DFT results

O vacancy near the interface of an Al2O3 and SiO2 bilayer on Si(001), Al2O3 outermost, 2.6 Å into the amorphous SiO2 from interface 4, the lower (001) face of Si against SiO2, at a site bonded to 2 Si, Fermi level at the VBM of Si, against O2 molecules / r2SCAN (remark: one site in one model; the defect moves or rebonds away from this site; not checked against measurements) / defect formation energy in charge state +2: 6.25 eV / defect formation energy in charge state +1: 6.42 eV
baddeleyite-type HfO2, Sn–H complex (Sn_Hf–H_i), overall spin moment 1 μB when the defect charge is 0, 0 μB when it is -1, metastable arrangement when it is 0 / r2SCAN (remark: one charge is never the lowest (negative U); it has rearranged away from the named sites) / ΔQ (0/-1): 3.56 amu^½ Å / ΔR_max between charge states 0 and -1: 0.57 Å
the reaction Ni(tmeda)* → Ni* + tmeda* on Al-terminated Ni2Al3(10-11), tmeda: tetramethylethylenediamine / rev-vdW-DF2 (remark: this method puts whole depositions too far uphill) / ΔE of reaction with adsorbates at infinite separation: 0.19 eV
Si2CN4 in Aea2, No. 41, Co at the Si position (CoSi) / HSE06 (remark: this method missed its lab check on levels) / E_ZPL (electron capture, initial charge -1): 2.99 eV / Franck–Condon shift for electron capture at charge -1: 0.72 eV / mean phonon energy Eph for capture of an electron by the -1 charge state: 124 meV / lower-bound estimate of the Huang–Rhys parameter S for electron trapping in charge state -1: 5.8 / classical electron capture barrier for charge state -1: 1.78 eV / emission maximum assuming radiative electron capture by a center of charge -1: 2.27 eV
[Ag(C2H3O2)2]⁻ anion in water, linear, singlet, ligand bound by 2 carboxyl O; ligand, in any protonation state: acetate / ωB97M-V/SMD//B3LYP-D4 with no outer waters / Wiberg bond index (WBI) for Ag–O(carboxyl): 0.23
dehydroxylated α-quartz SiO2(0001) with siloxane bridges, etch step (*O)3SiF + HF(g) + HF(g) → (*O)2SiF2 + *OH + HF(g) (HF breaking the Si-O back bond, with a second HF as the proton's relay; once the site has reacted with 1 HF), simulation cell of 1.44 nm² / rev-vdW-DF2//r2SCAN+rVV10 (remark: not checked against measurements) / co-adsorption energy of the two reactant molecules (negative if bound): -0.68 eV / overall reaction energy (isolated reactants to isolated products): 0.18 eV / net energy change from separated reactants to separated products at the best site located: -0.34 eV / energy of the adsorbed products relative to the separated reactants: -0.13 eV
Zn4SeS3 in P-43m, Si on S's site, an ordered alloy / r2SCAN with HSE06 band edges (remark: a further charge may be stable) / maximum stable charge state, q_max: 4 e / lowest thermodynamically stable charge state: -2 e
(0001) face of beta-Si3N4 covered with 6.0 OH and 6.0 NH per nm², ordered monolayer of the silanetriol C11H24O3Si (O-H* + R-Si(OH)3 → O-Si(OH)2R* + H2O, R = undec-10-enyl), surface density 2 molecules per nm², 1 in each cell / rev-vdW-DF2 (remark: this kind of calculation missed its lab check; the silanes aren't cross-linked) / d_SAM (top uncoated-surface atom to top adsorbate atom, excl. H): 6.8 Å